DFT results

Compound  Space group  System  Method  Remark  Result
bond scission of adsorbed OCCH<sub>2</sub>CC(O)O that gives CCH<sub>2</sub>CC(O)O* and O* on iridium (100)  -  -  RPBE//rev-vdW-DF2  -  activation barrier from the adsorbed reactant 1.24 eV
SiH<sub>2</sub>(OH)-GeH<sub>3</sub> + ClO⁻ reaction in aqueous solution (Si–Ge bond oxidation, SiGe cluster model)  -  3 further explicit waters, etchant at 1 mol/L, an alternative to the lowest path found, multistep oxidation  LC-ωPBE-D3(BJ)/SMD//B3LYP-D4  this method missed its lab check; only the oxidant's O transfer was searched, and its Cl transfer may be much faster; ωB97M-V's barriers for Ge and SiGe are far above those from measured etch rates  Gibbs energy barrier at 25 °C (largest rise from the reactants or any minimum reached first) 63.8 kJ/mol
reaction Ti(N(CH3)2)2Cl2* → Ti(CH3NCH2)(N(CH3)2)Cl2* + H* on Si-terminated C54-TiSi2(111) precovered with 3.7 N(CH3)2 per nm²  -  1.36 nm² cell  harmonic transition-state theory on r2SCAN+rVV10//rev-vdW-DF2  the same calculation in rev-vdW-DF2 missed its lab check on clean surfaces' barriers; may be too fast, as any rise to the separated fragments isn't counted  log10 of the forward rate constant in s⁻¹ (200 °C) -3.7; log10 of the forward rate constant in s⁻¹ (300 °C) -0.9; log10 of the forward rate constant in s⁻¹ (400 °C) 1.0; log10 of the reaction probability per collision from the gas (300 °C, if the layer doesn't block it) -14.2
aqueous-phase Si–Cl bond breaking by F⁻ attack on a Si(SiH<sub>3</sub>)<sub>3</sub>–Cl cluster representing silicon after halogen etching  -  3 further explicit waters, etchant at 1 mol/L, associative path  LC-ωPBE-D3(BJ)/SMD//B3LYP-D4  this method missed its lab check; rough, as its top isn't a saddle  Gibbs energy barrier at 25 °C (largest rise from the reactants or any minimum reached first) 34.6 kJ/mol; log10 of the Eyring rate per bond in s⁻¹ (25 °C, 1 mol/L of etchant) 6.7
amorphous In-Ga-Zn oxide (In:Ga:Zn = 1:4:1)  -  O atom (bonded to 2 Ga and 1 Zn; 3.50 Å from the defect) at interstitial H (charge +1; as a hydroxyl; nearest metals Ga at 2.4 Å, Ga at 2.6 Å, In at 2.6 Å, Zn at 2.8 Å and In at 3.3 Å)  LAK on r2SCAN geometries  such values missed their lab check; a learned potential made the glass; includes a lasting rearrangement of the glass  quadrupole coupling C_Q of ¹⁷O 2.81 MHz
TiO<sub>2</sub>(101) (anatase, clean surface)  -  S atom (bonded to 2 H, and to Ti of the surface; donating 2 H bonds to O) of intact adsorbed H2S, coverage 0.86 per nm²  r2SCAN on r2SCAN+rVV10 geometries  -  Bader charge of S (ground state) -0.02 e; Bader charge of S (with the core hole, counting its charge) -0.07 e; adsorbate's gain of Bader electrons with the core hole (which overstates the charge transfer) 0.20
cubic diamond (C)  -  oxygen–vacancy pair (Vac<sub>C</sub>–O<sub>C</sub>), in its lowest form at each charge  HSE06 hybrid DFT  -  change in formation energy at a hydrostatic volume change of -1.5% (charge 0) 15 meV; change in formation energy at a hydrostatic volume change of +1.5% (charge 0) -26 meV; change in formation energy at -2% biaxial strain in the (001) plane in the most favourable orientation (charge 0) -28 meV; change in formation energy at +2% biaxial strain in the (001) plane in the most favourable orientation (charge 0) -122 meV; change in formation energy at -1% strain under uniaxial stress along [110] in the most favourable orientation (charge 0) -27 meV; change in formation energy at +1% strain under uniaxial stress along [110] in the most favourable orientation (charge 0) -47 meV
atomically adsorbed iodine on Al(CH<sub>3</sub>)-covered Al<sub>3</sub>Ti(110) (Al-terminated, initial Al(CH<sub>3</sub>) coverage 5.7/nm²)  -  1.4 nm² cell  RPBE//rev-vdW-DF2  the same calculation in rev-vdW-DF2 missed its lab check on clean surfaces; the layer has a lower arrangement that the search missed; the search may have missed a lower arrangement of the layer  adsorption energy (negative if bound) -2.06 eV; change in adsorption energy from the clean surface (positive if weaker) 0.24 eV
bare GaAs(110)  -  surface Ga atom (bonded to 3 As, and to N of the adsorbate; 0.3 Å below the adsorbate-free surface's top heavy atom; one of 2 alike) beside intact adsorbed Ti(NMe2)4, coverage 0.74 per nm²  r2SCAN+rVV10  -  shortest bond length Ga-As 2.43 Å; longest bond length Ga-As 2.50 Å; bond length Ga-N (to the adsorbate) 2.08 Å
amorphous SiOCN with 11% H (modelled as Si40O40N18C10H14)  -  reaction Si-C + HBr → Si-Br + H-C of one molecule with one Si-C bond, lowest found in a search over such bonds  rev-vdW-DF2 on r2SCAN+rVV10 geometries  the same calculation in r2SCAN+rVV10 missed its lab check on reaction energies; the glass is a bond-switching model  reaction energy (from the free gas and the empty glass, negative if favourable) -2.18 eV
monoclinic ZrO<sub>2</sub>  -  gallium at the zirconium position (Ga<sub>Zr</sub>), net spin 2 μB at charge +1 and 1 μB at charge 0, in a metastable form at charge 0  DD-r2SCAN  the same atoms are lower as another defect; the host itself traps this carrier about as well  transition level above valence band (+1/0) 1.07 eV; transition level below conduction band (+1/0) 4.94 eV
amorphous Ga2O3  -  O atom (bonded to 3 Ga; 3.10 Å from the defect) at an O vacancy (charge 0; the missing O was bonded to 3 Ga; nearest metals Ga at 1.6 Å, Ga at 1.8 Å, Ga at 2.1 Å, Ga at 3.1 Å and Ga at 3.3 Å)  HSE06 on r2SCAN geometries  such values missed their lab check; a learned potential made the glass  quadrupole coupling C_Q of ¹⁷O 4.58 MHz
MoOCl<sub>3</sub> + H<sub>2</sub>O<sub>2</sub> → MoO(OOH)Cl<sub>2</sub> + HCl (gas-phase protonolysis)  -  -  collision-limit rate theory on PBE0-D3(BJ)//ωB97X-D3(BJ)  the same calculation in ωB97M-V missed its lab check on rates; no saddle was found, and the real rate may be far lower; a second search found a slower path, over a saddle  log10 of an upper bound on the rate constant in cm³ molecule⁻¹ s⁻¹ (100 °C, high-pressure limit) -9.9; log10 of an upper bound on the rate constant in cm³ molecule⁻¹ s⁻¹ (200 °C, high-pressure limit) -10.0; log10 of an upper bound on the rate constant in cm³ molecule⁻¹ s⁻¹ (300 °C, high-pressure limit) -10.1; log10 of an upper bound on the rate constant in cm³ molecule⁻¹ s⁻¹ (400 °C, high-pressure limit) -10.1
AlSc  Pm-3m  vacancy-assisted gallium migration, on Al's site, paired with a vacancy of Al, rich limits set by the pure elements or spontaneous vacancies, ignoring other compounds  optB86b-vdW on r2SCAN geometries  the same calculation in r2SCAN missed its lab check; the whole cell distorts, so it may depend on the cell's size; an upper bound; diffusion in real samples may be far faster  activation energy of diffusion with equilibrium vacancies (Sc-rich) 2.91 eV; activation energy of diffusion with equilibrium vacancies (Al-rich) 3.86 eV
amorphous mixed oxide of indium, gallium and zinc in the atomic proportions 1:2:1  -  O atom (bonded to 1 In and 2 Ga; 2.96 Å from the defect) at an O vacancy holding one H (charge -1; as H on metal; the missing O was bonded to 1 In and 2 Ga; nearest metals Ga at 1.9 Å, Ga at 1.9 Å, Zn at 3.0 Å, Ga at 3.1 Å and Ga at 3.2 Å)  r2SCAN meta-GGA  not checked against measurements; a learned potential made the glass; it may ionize in a larger cell; metals trap two of the electrons, and in HSE06 such forms are almost never as stable as charge +1; includes a lasting rearrangement of the glass; without the cell's charged background, about 0.2 eV higher per unit of positive charge; with the core hole its sign may differ  initial-state O 1s binding-energy shift (relative to its element's mean in the defect-free film) -0.06 eV; initial-state O 1s binding-energy shift (relative to the same atom without the defect) 0.02 eV
hydrogen transfer from adsorbed SiH<sub>3</sub>Br to the Si-terminated HfSi(210) surface (b < c < a setting) to form adsorbed SiH<sub>2</sub>Br  -  -  harmonic transition-state theory on RPBE//rev-vdW-DF2  it probably has a faster way to split  log10 of the forward rate constant in s⁻¹ (200 °C) 10.4; log10 of the forward rate constant in s⁻¹ (300 °C) 11.0; log10 of the forward rate constant in s⁻¹ (400 °C) 11.3; log10 of the backward rate constant in s⁻¹ (300 °C, per site at unit coverages) 10.9; log10 of the reaction probability per collision from the gas (300 °C) 0.0
bare Al(111) surface  -  reaction B2H6 → H* + B2H5* (dissociative adsorption), 1.10 nm² cell  transition-state theory on r2SCAN+rVV10  this method missed its lab check on barriers  log10 of the rate constant of crossing the barrier in s⁻¹ (from the adsorbed state, 300 °C) 3.6; log10 of the rate constant of crossing the barrier in s⁻¹ (from the adsorbed state, 400 °C) 4.8
SiH<sub>3</sub>SiHSiH<sub>3</sub>* on (CH<sub>3</sub>)<sub>3</sub>CN-precovered Si-terminated t-MoSi<sub>2</sub>(112) (2.4 (CH<sub>3</sub>)<sub>3</sub>CN per nm²)  -  1.65 nm² cell  rev-vdW-DF2  this method missed its lab check on clean surfaces; the layer rearranges into a higher form than its reference, and a lower one may exist; the clean surface's cell may differ in width  change in adsorption energy from the clean surface (positive if weaker) 0.61 eV
Ta-terminated (0001) face of θ-TaN  -  ordered monolayer of the amine C4H11N (R-NH2 → RNH2*, R = butyl)  optB88-vdW on rev-vdW-DF2 geometries  this kind of calculation missed its lab check  packing density with the lowest energy per molecule (out of 3.84, 4.48 and 5.38) 3.84 molecules/nm²
single yttrium atom on the (110) face of rhodium  -  -  r2SCAN+rVV10  this method missed its lab check on barriers; the slab's magnetism may be an artefact  hopping diffusion barrier in the easiest direction 0.063 eV; hopping diffusion barrier in the second easiest direction 1.191 eV; barrier for exchange with a surface atom 0.498 eV
bare W(110)  -  gain peak (mostly the symmetric C-H stretch of CH2 bonded to C and S) in the infrared difference spectrum (after less before, reacting groups only, field normal to the surface, 20 cm-1 line width) of the step EtSH → SEt* + H* (EtSH dissociates at a bond to H), 1.1 nm² cell  r2SCAN+rVV10  not checked against measurements; the product may have lower forms  infrared intensity gained (per cell, as that of one line of the same height) 1.4 km/mol
Al(N(CH3)2)3I adsorbed on Al/Cu-terminated θ-CuAl2(101)  -  -  rev-vdW-DF2  -  net Bader charge on the adsorbate -1.12 e; work function change on adsorption (one adsorbate per 1.88 nm²) -0.20 eV; highest harmonic wavenumber of the adsorbate 3022 cm-1
clean AlN(10-10) surface  -  ordered monolayer of the thiol C6H5F9S (R-SH → RS* + H*, R = 1H,1H,2H,2H-perfluorohexyl, H* on a surface anion), 2.59 molecules per nm², 2 per cell  optB88-vdW on rev-vdW-DF2 geometries  not checked against measurements  reaction energy per molecule (from the uncoated surface and the gas, negative if favourable) -3.77 eV
ordered Ga<sub>0.875</sub>Al<sub>0.125</sub>As  F-43m  gold at the aluminum position (Au<sub>Al</sub>), an ordered alloy  HSE06 hybrid DFT  spin-orbit coupling matters here, and is left out; may be too deep; less sure for a partly filled d or f shell  transition level above valence band (0/-1) 0.45 eV; transition level below conduction band (0/-1) 1.03 eV; transition level above valence band (-1/-2) 0.88 eV; transition level below conduction band (-1/-2) 0.60 eV
amorphous ZrO2 on amorphous Al2O3  -  O atom (bonded to 2 Al at 1.80 to 2.07 Å and 1 Zr at 2.07 Å; 3.0 Å from the defect's centre; 0.9 Å into the amorphous Al2O3 from the interface) at interstitial H (charge -1; 3.1 Å into the amorphous Al2O3 from the interface) in a stack  PBEsol ΔSCF on HSE06 geometries  atoms' shifts narrowly missed their lab check; one small model of the interface; includes a wider rearrangement of the stack; includes this model's interface dipole  core-level O 1s binding-energy shift (relative to the mean line inside the amorphous ZrO2 without the defect) 0.44 eV; initial-state part of the O 1s shift (relative to the mean line inside the amorphous ZrO2 without the defect) -0.09 eV; final-state (screening) part of the O 1s shift (relative to the mean line inside the amorphous ZrO2 without the defect) 0.53 eV
single Hf adatom at a densely packed step edge of V(110)  -  -  transition-state theory on r2SCAN+rVV10 with PBEsol's prefactor  this method missed its lab check on barriers  rate per path of descending the step by a hop (25 °C) 6.9e-16 s⁻¹; rate per path of descending the step by a hop (100 °C) 2e-10 s⁻¹; rate per path of descending the step by a hop (250 °C) 0.00035 s⁻¹; rate per path of descending the step by a hop (400 °C) 1.0 s⁻¹
α-Al2O3  R-3c  Ca on Al's site next to Ge on Al's site, in its lowest form at each charge  DD-r2SCAN  not checked against measurements  lowest principal value of the elastic dipole (positive if it expands the crystal) (charge 0) 15.4 eV; middle principal value of the elastic dipole (positive if it expands the crystal) (charge 0) 25.3 eV; highest principal value of the elastic dipole (positive if it expands the crystal) (charge 0) 25.3 eV
β-Si<sub>3</sub>N<sub>4</sub>(0001) with surface densities of 6.0 nm⁻² for NH<sub>2</sub> and 6.0 nm⁻² for NH  -  band of the antisymmetric Hf-N stretch of NH2 bonded to Hf (2 modes per cell) at the reacting site before the step N-H* + N-Hf(NH2)3* → (N)2Hf(NH2)2* + NH3 (earlier: HfCl4 binds at N-H and loses Cl as HCl, then NH3 replaces the grafted group's Cl with NH2, releasing HCl (three times)), 1.5 nm² cell  DFT (PBEsol)  such values missed their lab check in r2SCAN+rVV10; less sure, as it couples to atoms that were held  harmonic wavenumber (intensity-weighted mean) 511 cm-1
the gas-phase reaction Hf(CH3)2Cp2 + SiH3OSiOSiH3 → Hf(Si(CH3)(OSiH3)2)(CH3)Cp2  -  second reactant: a molecular model of a twofold Si, which is a silylene; surface modeled: silica  transition-state theory with Eckart tunneling on PBE0-D3(BJ)//ωB97X-D3(BJ)  not checked against measurements; overstated, as the saddle lies below the reactants  log10 of the rate constant in cm³ molecule⁻¹ s⁻¹ (100 °C, high-pressure limit) -13.8; log10 of the rate constant in cm³ molecule⁻¹ s⁻¹ (200 °C, high-pressure limit) -14.4; log10 of the rate constant in cm³ molecule⁻¹ s⁻¹ (300 °C, high-pressure limit) -14.7; log10 of the rate constant in cm³ molecule⁻¹ s⁻¹ (400 °C, high-pressure limit) -15.0
CH<sub>3</sub>C(CH)NH<sub>2</sub>* on Pt(111)  -  -  optB88-vdW//rev-vdW-DF2  the same calculation in rev-vdW-DF2 missed its lab check  formation energy (against CH4(g), NH3(g) and H2(g)) 1.89 eV
5-layer MoSe<sub>2</sub> in AbA BcB CaC BcB AbA stacking  -  sites lettered from the bottom, anions in capitals  r2SCAN+rVV10  not checked against measurements  mean electrostatic potential at layer 2's atoms minus layer 1's (from the bottom) -40.6 mV; electron transfer upward from layer 1 to layer 2 1.42 ×10¹² cm⁻²; mean electrostatic potential at layer 3's atoms minus layer 2's (from the bottom) -47.6 mV; electron transfer upward from layer 2 to layer 3 1.52 ×10¹² cm⁻²; mean electrostatic potential at layer 4's atoms minus layer 3's (from the bottom) 47.6 mV; electron transfer upward from layer 3 to layer 4 -1.52 ×10¹² cm⁻²
zinc-blende SiGe  F-43m  interstitial W, an ordered alloy, charge +1, spin 1/2, about C3v symmetry, nucleus: W with 4 Si at 2.44 to 2.52 Å and 6 Ge at 2.79 to 2.87 Å, part of the defect and with the most spin  HSE06 hybrid DFT  transition-metal guests' couplings missed their lab check; sensitive to the k-mesh; much of the isotropic part may be the PAW potential's error; the PAW potential made test molecules' isotropic parts too large; rough, as it's sensitive to the k-mesh; the orbital term is left out, and may be large; the isotropic part lacks core polarization; in a test radical the isotropic part was over 25% off the all-electron value  principal ¹⁸³W hyperfine value (smallest in size) -17.0 MHz; principal ¹⁸³W hyperfine value (middle in size) -45.2 MHz; principal ¹⁸³W hyperfine value (largest in size) -45.2 MHz